DFT results

Compound & Symmetry & Case & Functional & Remark & Quadrupole coupling eQVzz/h of ¹⁷O [MHz] & Net spin on the atom (in its Voronoi cell) [electrons] \\
\hline
corundum (aluminum oxide) & - & Co in an interstitial position (Coᵢ), charge 0, spin 1/2, about C1 symmetry, nucleus: O with 4 Al at 1.84 to 1.94 Å, 2.53 Å from the atom with the most spin & r2SCAN on HSE06 geometries & this charge is never the stable one & 2.78 & -0.030 \\
monoclinic hafnia & P2₁/c & Sn–La defect pair (Sn_Hf–La_Hf), charge 0, spin 1/2, about C1 symmetry, nucleus: O with 1 O at 2.14 Å and 3 Hf at 2.16 to 2.18 Å, with the most spin & r2SCAN on HSE06 geometries & - & -8.09 & 0.540 \\